First-principles data

formula, symmetry, theory, result
Cs₂CaV₂O₇, "P2₁/c, monoclinic", r²SCAN, hole effective mass along the b axis 5.3 mₑ; hole effective mass along the a axis 5.7 mₑ
C₁₃H₁₁NS₂, "P1̄, triclinic", r²SCAN+rVV10, hole effective mass at 8 degrees from the crystallographic c direction 1.2 mₑ; hole mass 3° off the a-axis 5.7 mₑ; effective mass of holes at 3° to the ac-plane normal 22 mₑ
Rb₃RhF₇, "Cm, monoclinic", r²SCAN, m* of holes at 20° from the normal to (100) 14 mₑ; hole effective mass along the b axis 16 mₑ; hole effective mass at 20 degrees from the crystallographic c direction 38 mₑ
K₂PbPuCl₈, "Pmmm, orthorhombic", r²SCAN+rVV10, "hole effective mass along the a axis 1.9 mₑ; hole effective mass along the b axis 2.5 mₑ; m*h,∥c 7.3 mₑ"
Rb₃CaF₆, "P1̄, triclinic", r²SCAN, mh* along [111] 2.0 mₑ
Mg₃₀MnCrO₃₂, "P4/mmm, tetragonal", r²SCAN+U, "m*h,∥c 13 mₑ"
Li₄RhTiO₆, "C2, monoclinic", r²SCAN, hole mass 3° off the a-axis 2.2 mₑ; hole effective mass mh* at 3° from the (001) normal 4.8 mₑ; hole effective mass along the b axis 5.9 mₑ
TlCoIrCl₆, "C2, monoclinic", r²SCAN+U+rVV10, hole effective mass at 15 degrees from the crystallographic c direction 2.4 mₑ; m* of holes at 15° from the normal to (100) 4.3 mₑ; hole effective mass along the b axis 5.0 mₑ
SrICl, "P2₁/m, monoclinic", r²SCAN+rVV10, hole effective mass along the b axis 0.89 mₑ; hole effective mass along the a axis 1.5 mₑ; mh* (⊥ ab plane) 21 mₑ
Na₃Zn₂SbO₆, "C2/m, monoclinic", r²SCAN, hole effective mass along the b axis 2.3 mₑ; hole effective mass along the a axis 2.4 mₑ; mh* (⊥ ab plane) 43 mₑ
Cs₂TaBr₄F₂, "C2/m, monoclinic", r²SCAN+rVV10, hole effective mass along the b axis 23 mₑ; mh* (⊥ ab plane) 42 mₑ
BaCd₂S₃, "Cmc2₁, orthorhombic", r²SCAN+rVV10, "m*h,∥c 0.52 mₑ; hole effective mass along the b axis 1.5 mₑ; hole effective mass along the a axis 4.3 mₑ"
CaMgB14, Imma, r²SCAN, "m*h,∥c 0.82 mₑ; hole effective mass along the b axis 1.0 mₑ; hole effective mass along the a axis 2.4 mₑ"
C₆H₁₈B₃Cl₆N₃Si₃, "R3c, rhombohedral", r²SCAN+rVV10, "m*h,∥c 11 mₑ"
beta-copper pyroarsenate, -, r²SCAN, hole mass 5° off the a-axis 1.9 mₑ; hole effective mass mh* at 5° from the (001) normal 10 mₑ
Rb2Mg(TeO3)2, R-3m, r²SCAN, "hole eff. mass (ab plane) 5.2 mₑ; m*h,∥c 5.6 mₑ"
Na₂CrZr₂Se₆, "C2/m, monoclinic", r²SCAN, hole effective mass along the b axis 2.1 mₑ; hole mass 10° off the a-axis 2.3 mₑ; hole effective mass mh* at 10° from the (001) normal 8.1 mₑ
YICl, C2/m, r²SCAN+rVV10, hole effective mass along the b axis 1.3 mₑ; effective mass of holes at an angle of 23° to [101] 3.6 mₑ; effective mass of holes at an angle of 19° to [101̄] 28 mₑ
Ba₂Ag₈Se₇, "Pmn2₁, orthorhombic", r²SCAN, "m*h,∥c 0.53 mₑ; hole effective mass along the b axis 0.99 mₑ; hole effective mass along the a axis 6.0 mₑ"
C₁₉H₁₅NO₂S, "P1̄, triclinic", r²SCAN+rVV10, hole effective mass along the a axis 1.5 mₑ
CaAgCoF₆, "Cc, monoclinic", r²SCAN+U, effective mass of holes at an angle of 19° to [101̄] 5.5 mₑ; hole effective mass along the b axis 7.3 mₑ; effective mass of holes at an angle of 7° to [101] 8.2 mₑ
Cd₂ZrSnO₆, "R3, rhombohedral", r²SCAN, "hole eff. mass (ab plane) 2.5 mₑ; m*h,∥c 3.3 mₑ"
Cd₅(BO₃)₃Cl, "Cm, monoclinic", r²SCAN, m* of holes at 11° from the normal to (100) 2.8 mₑ; hole effective mass along the b axis 15 mₑ; hole effective mass at 11 degrees from the crystallographic c direction 17 mₑ
CsAgI2, I4/mcm, r²SCAN+rVV10, "hole eff. mass (ab plane) 2.2 mₑ; m*h,∥c 1.7 mₑ"